CCSD(T)//ωB97X-D3(BJ) predicts that the gas-phase ion-pair formation e⁻ + Hf(NMe2) → Hf⁺ + NMe2⁻ + e⁻ (remark: not checked against measurements; an atom's spin-orbit lowering may be too small) has a thermochemical threshold Eth(0 K) of 9.94 eV.
B2GP-PLYP-D3(BJ)//ωB97X-D3(BJ) gives the gas-phase dissociative ionization e⁻ + Rh(C5Me5)(CO)2 → Rh(C5Me5)(CO) + CO⁺ + 2 e⁻ (remark: not checked against measurements; a ground state's spin is unsure) a thermochemical threshold Eth(0 K) of 16.51 eV.